First-principles data

α-cristobalite SiO2(101) with 4.9 single silanols per nm², band of the C-H stretch of CH bonded to two C and Ru (the higher in wavenumber of 2 such; one mode per cell) at the reacting site after the step Ru(chd)(CO)3 → Ru(chd)(CO)2* + CO (chd = 1,3-cyclohexadiene), 1.6 nm² cell by r²SCAN+rVV10 (remark: such values missed their lab check in r2SCAN+rVV10; the product may have lower forms) -> harmonic wavenumber 3175 cm-1, anharmonic wavenumber (Morse estimate) 3047 cm-1, harmonic wavenumber with D in place of H 2351 cm-1
bare GaN(10-10), band of the antisymmetric Si-C stretch of CH3 bonded to Si (mixed with the rock of CH3 bonded to Si; the lower in wavenumber of 2 such; one mode per cell) at the reacting site after the step SiMe3(NMe2) → SiMe3* + NMe2*, 1.0 nm² cell by rev-vdW-DF2 (remark: the product may have lower forms) -> harmonic wavenumber 624 cm-1
(0001) face of beta-Si3N4 carrying 6.0 NH2 sites and 6.0 NH sites per nm², band of the bend of NH bonded to two Si (mixed with the antisymmetric Si-N stretch of NH bonded to two Si; the higher in wavenumber of 2 such; one mode per cell) at the reacting site before the step N-HfCl(NH2)2* + NH3 → N-Hf(NH2)3* + HCl (earlier: HfCl4 binds at N-H and loses Cl as HCl, then NH3 replaces the grafted group's Cl with NH2, releasing HCl (twice)), 1.5 nm² cell by r²SCAN+rVV10 (remark: such values missed their lab check in r2SCAN+rVV10) -> harmonic wavenumber 1162 cm-1, harmonic wavenumber with D in place of H 997 cm-1
Ir(111) with no preadsorbed species, band of the antisymmetric deformation of CH3 bonded to N (mixed with the umbrella of CH3 bonded to N; the higher in wavenumber of 2 such; 16 modes per cell) at the reacting site after the step Ti(NMe2)4 → Ti(NMe2)3* + NMe2*, 1.0 nm² cell by r²SCAN+rVV10 (remark: such values missed their lab check in r2SCAN+rVV10; the product may have lower forms) -> harmonic wavenumber (intensity-weighted mean) 1473 cm-1, harmonic wavenumber with D in place of H 1059 cm-1
Al(111) with no preadsorbed species, band of the rock of CH3 bonded to N (the 2nd highest in wavenumber of 3 such; 4 modes per cell) at the reacting site after the step Hf(NMe2)4 → Hf(NMe2)3* + NMe2*, 1.1 nm² cell by r²SCAN+rVV10 (remark: such values missed their lab check in r2SCAN+rVV10; the product may have lower forms) -> harmonic wavenumber (intensity-weighted mean) 1142 cm-1, harmonic wavenumber with D in place of H 919 cm-1
Si(100)-(2×1), with one NH2 and one H on each dimer, and every NH2 on the same side of the row, band of the Si-N stretch of NH2 bonded to Si (4 modes per cell), 1.2 nm² cell by DFT-PBEsol -> harmonic wavenumber (intensity-weighted mean) 801 cm-1
amorphous InGaZnO4 with 6.9 OH per nm², band of the bend of OH bonded to Ga and In (mixed with the antisymmetric deformation of SiH3 bonded to O; umbrella of SiH3 bonded to O; the higher in wavenumber of 2 such; one mode per cell) at the reacting site after the step O-H* + SiH3(NiPr2) → O-SiH3* + HNiPr2, 1.2 nm² cell by r²SCAN+rVV10 (remark: such values missed their lab check in r2SCAN+rVV10; one small patch, and a learned potential made the glass; the product may have lower forms) -> harmonic wavenumber 1007 cm-1, harmonic wavenumber with D in place of H 747 cm-1
Rh(111) with no preadsorbed species, band of the C-H stretch of CH3 bonded to two Rh (the lower in wavenumber of 2 such; one mode per cell) at the reacting site after the step AlMe3 → AlMe2* + Me*, 1.0 nm² cell by DFT-PBEsol (remark: such values missed their lab check in r2SCAN+rVV10; the product may have lower forms) -> harmonic wavenumber 2093 cm-1
H/Si0.5Ge0.5(100)-(2×1) with two H per dimer (one on each atom), band of the antisymmetric C-H stretch of CH3 bonded to N (the lower in wavenumber of 2 such; 5 modes per cell) at the reacting site after the step Si-H* + Hf(NEtMe)4 → Si-Hf(NEtMe)3* + HNEtMe, 1.2 nm² cell by rev-vdW-DF2 (remark: one random arrangement of the alloy; the product may have lower forms) -> harmonic wavenumber (intensity-weighted mean) 2907 cm-1
diamond-cubic Ge, V(Ge)-F(i) complex, at the measured lattice, charge -1, C1 but nearly Cs symmetry, local vibrational mode: the only one, mainly a stretch of Ge-F by DFT-PBEsol (remark: the ground state's spin is unsure; another spin is lower in r2SCAN) -> harmonic wavenumber (64-site cell, one k-point) 516 cm-1
(10-10) surface of AlN with one OH group bonded to each outermost aluminum and one hydrogen atom to each outermost nitrogen, band of the bend of OH bonded to Al and Hf (the lower in wavenumber of 2 such; one mode per cell) at the reacting site after the step O-H* + HfCl4 → O-HfCl3* + HCl, 0.9 nm² cell by DFT-PBEsol (remark: the product may have lower forms; less sure, as it couples to atoms that were held) -> harmonic wavenumber 720 cm-1
4H-SiC, S(Si), 4H polytype, charge 0, Cs symmetry, local vibrational mode: the 2nd highest of 4 found about its light atoms, mostly of atoms other than the defect's S, in a phonon gap by HSE06 at r²SCAN's lattice (remark: its lab check passed, but had no case like this) -> harmonic wavenumber 734 cm-1
o-HfO2 in Pca2_1, #29, C(O)-C(O) complex, charge +1, at a 4-fold site of O, C1 symmetry, local vibrational mode: the only one, mainly a stretch of C-C by DFT-r2SCAN (remark: its lab check passed, but had no case like this) -> harmonic wavenumber 1582 cm-1, harmonic wavenumber (¹³C in place of ¹²C at both of the defect's C) 1520 cm-1
cubic InP in F-43m, #216, Be(In)-V(P) complex, charge +2, C3v symmetry, local vibrational mode: the highest of 4 found about its light atoms, 2-fold degenerate by HSE06 at r²SCAN's lattice (remark: the defect has a further local mode, which wasn't calculated; further local modes may be missing) -> harmonic wavenumber (64-site cell, one k-point) 570 cm-1
hexagonal La2O3 in P-3m1, #164, N(O)-Si(La) complex, charge 0, at a 4-fold site of O, C1 but nearly Cs symmetry, local vibrational mode: the 2nd highest of 5 by RPBE at r²SCAN's lattice (remark: its lab check passed, but had no case like this) -> harmonic wavenumber 765 cm-1
HfZrO4 in Pc, #7, N(O)-N(O) complex, polar orthorhombic phase, Hf and Zr in alternate (001) planes, charge +3, at a 3-fold site of O and a 4-fold site of O, C1 symmetry, local vibrational mode: the only one, mainly a stretch of N-N by PBEsol at r²SCAN's lattice (remark: its lab check passed, but had no case like this) -> harmonic wavenumber 1881 cm-1